DFT results

With r2SCAN meta-GGA, we obtain for ZrNi5 (P6/mmm) a reflectance (450 nm) of 57 %, a reflectance (550 nm) of 63 %, a reflectance (633 nm) of 67 % and a reflectance (650 nm) of 67 %.